Simulation summary

Q: What does r2SCAN give for Ba₄InIrO₈ [Cmmm]?
A: The compression modulus is 104 GPa.

Task: estimate the r2SCAN result for LiCaSi₂ [Pnma].
Answer: compression modulus 51 GPa

Task: estimate the r2SCAN result for Zr₂Fe₃Ge [P6₃/mmc].
Answer: compression modulus 136 GPa

Q: What does r2SCAN give for Mg2Pt5Cu [I4/mmm]?
A: The compression modulus is 191 GPa.